Simulation summary

Q: What does AM05 give for As6GaIn5 (Cm) (+1.2% equibiaxial strain in (001))?
A: The elastic strain energy is 2.835 meV per atom and the ⟨σ_∥⟩ (tension positive) is 1.349 GPa.

Q: What does DFT-PBEsol give for CMgSeSn (R3m) (uniaxially strained by -2.4% along [11-20])?
A: The elastic strain energy is 2.770 meV per atom and the uniaxial stress (+ tensile, − compressive) is -1.755 GPa.

Q: What does rigid-ion Morse (force field) give for BaCaO4Ti (I4mm) (+1.6% equibiaxial strain in (100))?
A: The elastic strain energy is 3.743 meV per atom and the ⟨σ_∥⟩ (tension positive) is 2.564 GPa.

Q: What does SevenNet-0 (machine-learned potential) give for CuFeSe2 (P-42m) (ε_biax = +3% in the (001) plane, all other strains zero)?
A: The elastic strain energy is 4.809 meV per atom and the ⟨σ_∥⟩ (tension positive) is 1.192 GPa.

Task: estimate the MACE-MPA-0 (machine-learned potential) result for Mn5Si3 (P63/mcm) (+1% uniaxial strain along [11-20]).
Answer: elastic strain energy 0.850 meV per atom and uniaxial stress (+ tensile, − compressive) 2.257 GPa

Task: estimate the MACE-MPA-0 (machine-learned potential) result for C6GeSi6Sn (R3m) (uniaxially strained by -2% along [11-20]).
Answer: elastic strain energy 3.791 meV per atom and uniaxial stress (+ tensile, − compressive) -4.956 GPa

Task: estimate the PET-OMat-S (machine-learned potential) result for CoFe2MnNi8 (Pmm2) (-0.8% equibiaxial strain in (010)).
Answer: elastic strain energy 1.144 meV per atom and ⟨σ_∥⟩ (tension positive) -2.095 GPa

Q: What does PET-OMAD-S (machine-learned potential) give for Ag3LiO2 (Ibam) (+2.25% equibiaxial strain in (001))?
A: The elastic strain energy is 5.446 meV per atom and the ⟨σ_∥⟩ (tension positive) is 2.781 GPa.

Task: estimate the MACE-MPA-0 (machine-learned potential) result for IrCo (R-3m) (+2.4% uniaxial strain along [0001], other dimensions held).
Answer: elastic strain energy 9.813 meV per atom and uniaxial stress (+ tensile, − compressive) 9.733 GPa

Task: estimate the GFN1-xTB (tight binding) result for chalcopyrite GaInP2 (-3% equibiaxial strain in (001)).
Answer: elastic strain energy 14.16 meV per atom and ⟨σ_∥⟩ (tension positive) -3.236 GPa

Task: estimate the PET-OMat-S (machine-learned potential) result for GaInN2 (P3m1) (strained +4.5% in shear between [11-20] and [1-100]).
Answer: elastic strain energy 6.392 meV per atom and shear stress τ 3.231 GPa

Task: estimate the PBE+D3(BJ) result for Bi3SbSe3Te3 (R3m) (+1.5% shear strain between [11-20] and [1-100]).
Answer: elastic strain energy 0.649 meV per atom and shear stress τ 0.456 GPa